According to DFT-r2SCAN, dicalcium plumbide (Ca₂Pb) (No. 62) has an elastic constant (C44) of 19.5 GPa, an elastic constant (C55) of 17.6 GPa and an elastic constant (C66) of 27.6 GPa.
According to DFT-r2SCAN, ruthenium sesquisilicide (Ru₂Si₃) (No. 60) has an elastic constant (C44) of 140 GPa, an elastic constant (C55) of 106 GPa and an elastic constant (C66) of 147 GPa.